Computed values

## the reactant complex of the gas-phase protolysis RuClF4 + HCl → RuCl2F3 + HF, quartet
ωB97X-D3(BJ) results
H-F distance (bond that the reaction forms): 2.48 Å
H-F Mayer bond order (bond that the reaction forms): 0.00

## the transition state of the gas-phase protolysis MoO2F2 + (CH3)3CNH2 → MoO2((CH3)3CNH)F + HF, singlet path
ωB97X-D3(BJ) results
H-F distance (forming bond): 1.05 Å
H-F Mayer bond order (forming bond): 0.66

## gas-phase protonolysis TS for RhF6 + CH3C(O)OH → Rh(CH3C(O)O)F5 + HF, quartet path
ωB97X-D3(BJ) results
H-F distance (forming bond): 0.94 Å
H-F Mayer bond order (forming bond): 0.91

## gas-phase protonolysis TS for ZrF3I + HI → ZrF2I2 + HF, singlet path
ωB97X-D3(BJ) results
H-F distance (forming bond): 1.28 Å
H-F Mayer bond order (forming bond): 0.30

## reactant adduct in the vapor-phase protolysis step GaClF2 + HCl → GaCl2F + HF, singlet
ωB97X-D3(BJ) results
H-F distance (bond that the reaction forms): 2.39 Å
H-F Mayer bond order (bond that the reaction forms): 0.00

## gas-phase protonolysis TS for RhF6 + (CH3)3CNH2 → Rh((CH3)3CNH)F5 + HF, quartet path
ωB97X-D3(BJ) results
H-F distance (forming bond): 0.97 Å
H-F Mayer bond order (forming bond): 0.86